Computed values

Crystal; Space group; System; Functional; Remark; Hole mass (harmonic mean over directions) [m_e]
C14H16Cl2N2O6; P-1; ε_biax = -2.4% in the (100) plane; r2SCAN+D4; doubtful; 4.627